| Crystal | Symmetry | Case | Method | Remark | Result |
|---|---|---|---|---|---|
| reaction Ru(PhEt)(chd)(g) + 37/3 O3(g) → Ru(s) + 14 CO2(g) + 9 H2O(g) | - | PhEt: ethylbenzene, chd: 1,3-cyclohexadiene | CCSD(T) with measured sublimation enthalpies | - | enthalpy change of the reaction at 298 K -100.49 eV |
| (101̄0) face of β-Si₃N₄ (4.5 NH₂ + 4.5 NH per nm²) after adsorption of 4.5 HCl per nm² | - | removal of one surface atom as NH3(g), 1.32 nm² cell | r2SCAN+rVV10 | not checked against measurements; an upper bound | removal energy of the most easily removed site found, with surface species providing any ligands 1.54 eV |
| α-Al₂O₃ | - | Y_Al–Oᵢ, charge 0, atom: O with 1 O at 1.43 Å and 3 Al at 1.85 to 1.97 Å, bonded to the defect's own O | PBEsol ΔSCF on r2SCAN geometries | such values missed their lab check | O 1s core-electron binding energy shift (ΔCEBE) relative to the pristine lattice 2.17 eV |
| bond-cleaving attack of HF, accompanied by H₃PO₄, on the Si–N bond of the Si3N4 cluster model Si(OH)₃-NHSi(OH)₃ in water | - | 3 further explicit waters, etchant at 1 mol/L, its parts already together, associative path | ωB97M-V/C-PCM//B3LYP-D4 | this method missed its lab check; in ωB97M-V/SMD it lies below a neighboring minimum, so is no barrier from that side | Gibbs energy change at 25 °C on going from the separated reactants to transition state 1 (Si-F formation accompanied by 2 H transfers) 31.1 kJ mol⁻¹ |
| aqueous F⁻ etching step breaking the Si-O bond of Si(CH₂Cl)(CH₃)₂-OSiH₃ (silylated oxide or low-k film cluster model) | - | 3 further explicit waters, etchant at 1 mol/L, associative path | ωB97M-V/SMD//B3LYP-D4 | this method missed its lab check | ΔE_elec of the reactant complex vs. separated reactants -29.0 kJ mol⁻¹; relative electronic energy of TS1 (Si–F bond forming, separated reactants = 0) 9.7 kJ mol⁻¹; electronic energy of the adduct intermediate relative to the separated reactants -8.0 kJ mol⁻¹; ΔE(TS2, Si–O cleavage) relative to separated reactants 4.9 kJ mol⁻¹; electronic energy of the exit-channel complex relative to the separated-reactant asymptote 2.6 kJ mol⁻¹ |
| NH₃-aided aqueous reaction of water with the SiGe model cluster SiH(GeH₃)₂-GeH₃ that breaks the Si–Ge bond | - | 3 further explicit waters, etchant at 1 mol/L, an alternative to the lowest path found, associative path | LC-ωPBE-D3(BJ)/SMD//B3LYP-D4 | this method missed its lab check; rough, as a constrained structure stands in for a saddle; a structure keeps a stray imaginary mode; ωB97M-V's barriers for Ge and SiGe are far above those from measured etch rates | ΔG‡(25 °C, largest rise from reactants or any earlier minimum) 98.5 kJ mol⁻¹ |
| cubic RuSi | Pm3̄m, #221 | Ta impurity, rich limits set by the pure elements or spontaneous vacancies, ignoring other compounds | PBEsol on r2SCAN geometries | not checked against measurements; this route is in doubt | Ru-rich equilibrium activation enthalpy of interstitial diffusion, with its most stable site as the zero of energy 9.46 eV; Si-rich equilibrium activation enthalpy of interstitial diffusion, with its most stable site as the zero of energy 9.28 eV |
| amorphous InGaZnO₄ surface at a coverage of 6.9 OH per nm² | - | O atom (in C5H8InO3; bonded to C and In; one of 2 alike) of the adsorbed product of the step O-In(acac)2* + H2O → O-In(OH)(acac)* + Hacac (earlier: In(acac)3 binds at O-H and loses acac as Hacac), coverage 0.86 per nm² | r2SCAN+rVV10 | one small patch, and a learned potential made the glass; the surface is metastable, as it has a lower form; the product may have lower forms | z coordinate relative to the highest non-hydrogen atom of the slab without adsorbate 0.5 angstrom |
| adsorbate-free Ta (110) facet | - | Cl atom (in Cl3Hf; bonded to Hf) of the adsorbed product of the step HfCl4 → HfCl3* + Cl*, coverage 0.81 per nm² | PBEsol ΔSCF on r2SCAN+rVV10 geometries | not checked against measurements; the product may have lower forms; a charge-transfer final state, so the main line may lie higher | Cl 2p3/2 binding energy shift relative to Cl bonded to Hf in gas-phase HfCl₄ (work function of the adsorbate-free surface added) -2.38 eV |
| Q³ α-cristobalite SiO₂(101) surface (4.9 SiOH nm⁻²) | - | band of the O-H stretch of weakly hydrogen-bonded OH bonded to Si (mixed with the O-H stretch of OH bonded to Si; one mode per cell) at the reacting site after the step B-O-H* + HfCl4 → B-O-HfCl3* + HCl (earlier: BCl3 binds at O-H and loses Cl as HCl, then H2O replaces the grafted group's Cl with OH, releasing HCl (twice)), 1.6 nm² cell | r2SCAN+rVV10 | not checked against measurements; the product may have lower forms | absolute IR intensity A per cell (E-field perpendicular to the surface) 7.5 km/mol |
| ferroelectric o-phase (Pca21) Hf₀.₅Zr₀.₅O₂ (001) layer between two grounded O-terminated RuO₂ (100) contacts | - | 10 cation planes thick, ordered alloy, rutile RuO2 strained to fit the film, abrupt single-domain model, polarization counted from cubic fluorite, at the interface that the polarization points toward | r2SCAN+rVV10 | not checked against measurements; the film reconstructed here | number of contacts per unit area between film Zr and electrode O atoms 6.3 per nm²; shortest contact distance between film Zr and electrode O atoms 2.03 angstrom; average Zr(film)–O(electrode) contact distance 2.18 angstrom; number of contacts per unit area between film Hf and electrode Ru atoms 7.6 per nm²; shortest contact distance between film Hf and electrode Ru atoms 2.67 angstrom; average Hf(film)–Ru(electrode) contact distance 3.33 angstrom |
| diamond cubic Si | Fd3̄m, #227 | In_Si–Pt_Si, charge 0, spin 1/2, about Cs symmetry, nucleus: Si with 4 Si at 2.36 Å, 7.85 Å from the atom with the most spin, mean of 2 alike | DD-PBE0 on HSE06 geometries | the isotropic part lacks core polarization | ²⁹Si isotropic hf coupling (Axx + Ayy + Azz)/3 -10.7 MHz; ²⁹Si anisotropic hyperfine parameter b (with A∥ = a + 2b) -2.27 MHz |
| splitting of W(CH₃)₂(CH)* into co-products W(CH₃)(CH)* and CH₃* on the (110) face of tungsten | - | - | rev-vdW-DF2 | this method missed its lab check; an earlier saddle may be higher | activation energy from the adsorbed reactant 0.53 eV |
| amorphous In-Ga-Zn-O (In:Ga:Zn = 2:1:2) | - | Ga atom (neighbours O at 1.80, 1.83, 1.86 and 1.89 Å; nearest metal Zn at 3.06 Å), defect-free, quenched sample 7 | HSE06 ΔSCF on r2SCAN geometries | not checked against measurements; a learned potential made the glass | Ga 2p core-level binding energy shift relative to the Ga average in the defect-free film 0.14 eV |
| amorphous Ga-Zn-O with Ga:Zn = 1:5 | - | Zn atom (bonded to 3 O and 1 H; to 4 O without the defect; 2.12 Å from the defect) at an O vacancy holding one H (charge +1; as H on metal; the missing O was bonded to 1 Ga and 2 Zn; nearest metals Ga at 1.7 Å, Zn at 1.9 Å, Zn at 2.1 Å, Ga at 3.2 Å and Zn at 3.2 Å) | HSE06 on r2SCAN geometries | such values missed their lab check; a learned potential made the glass | zinc-67 quadrupolar coupling C_Q 43.8 MHz |
| InAlP2 | P-4m2 | Pb on Al's site | r2SCAN with HSE06 band edges | spin-orbit coupling matters here, and is left out; this method missed its lab check | donor level (+/0) above Ev 1.39 eV; donor level (+/0) below Ec 0.88 eV; acceptor level (0/-) above Ev 1.80 eV; acceptor level (0/-) below Ec 0.46 eV |
| ruthenium at the symmetric [1̄11] tilt boundary Σ7 (321) of fcc copper | - | substituting for Cu, 4.18 solute atoms per nm² | r²SCAN | the functionals differ on the solute's moment | Ru dopant magnetic moment 0.78 μB |
| neutral Si–O bond hydrolysis in SiH₂(GeH₃)–OH (SiGe cluster model) in water | - | 3 further explicit waters, in pure water, an alternative to the lowest path found, direct path with no adduct | r2SCAN-D4/SMD//B3LYP-D4 | this method missed its lab check | ΔG‡(25 °C, largest rise from reactants or any earlier minimum) 74.5 kJ mol⁻¹ |
| a shorted capacitor of polar (Pca21) HfO2 (001) between Ti-ended TiN(111) electrodes | - | 8 cation planes thick, rock-salt TiN strained to fit the film, abrupt single-domain model, polarization counted from cubic fluorite, with 1 O added for each outermost cation at its top interface, polarized toward the top interface | PBEsol on r2SCAN+rVV10 geometries | the same calculation in HSE06 missed its lab check | electron Schottky barrier height with polarization pointing away from the interface 0.93 eV; electron Schottky barrier height with polarization pointing toward the interface 0.74 eV; hole barrier height for polarization directed away from the interface 3.45 eV; hole SBH at the interface on the head side of the polarization vector 3.64 eV |
| TaN(100) (cubic, clean, distorted) | - | I atom (bonded to Hf, and to Ta of the surface; one of 4 alike) of intact adsorbed HfI4, coverage 0.65 per nm² | RPBE ΔSCF on r2SCAN+rVV10 geometries | not checked against measurements; the thin slab distorts; the surface is metastable, as it has a lower form; the slab is probably too thin, so it may be 0.4 eV off | I 3d5/2 binding energy shift relative to I bonded to Hf in gas-phase HfI₄ (work function of the adsorbate-free surface added) -2.59 eV |
| CoSi2 | Fm-3m | cleavage through a sheet of Al on Si sites in the (111) plane, fluorite-type structure, 2.05 Al per nm² or 1 per 4 primitive cells of the plane, neutral cell, cut between atomic planes 1.53 Å apart, with Si outermost on both sides | r²SCAN | - | tensile stress across the cleavage plane when rigidly opened by 0.25 Å 26.0 GPa; tensile stress across the cleavage plane when rigidly opened by 0.45 Å 29.9 GPa; tensile stress across the cleavage plane when rigidly opened by 0.65 Å 27.2 GPa; tensile stress across the cleavage plane when rigidly opened by 0.9 Å 21.7 GPa; tensile stress across the cleavage plane when rigidly opened by 1.4 Å 9.82 GPa; tensile stress across the cleavage plane when rigidly opened by 2.2 Å 2.78 GPa |
| m-HfO₂ | - | Ir_Hf, charge 0, spin 1/2, about C1 symmetry, nucleus: Hf with 7 O at 2.05 to 2.29 Å, 3.35 Å from the atom with the most spin | HSE | hardly checked against measurements for such a metal; the isotropic part lacks core polarization | ¹⁷⁷Hf principal hyperfine coupling constant (smallest in magnitude) 11.1 MHz; ¹⁷⁷Hf A-tensor eigenvalue of intermediate magnitude 11.3 MHz; largest-magnitude principal value of the ¹⁷⁷Hf hyperfine tensor 13.6 MHz |
| gas-phase dissociative ionization e⁻ + Hf(NMe2)2(OiPr) → Hf(NMe2)(OiPr) + NMe2⁺ (rearranged) + 2 e⁻ | - | - | r2SCAN-D4//ωB97X-D3(BJ) | not checked against measurements | thermodynamic energy threshold E_thr at 0 K 9.95 eV |
| protonolysis reaction RuCl₃F(g) + HF(g) → RuCl₂F₂(g) + HCl(g) | - | - | ωB97X-D3(BJ) | a ground state's spin is unsure | ΔS_rxn at 298 K and 1 bar 13.5 J/(mol K); zero-point energy correction to the reaction enthalpy -4.0 kJ mol⁻¹ |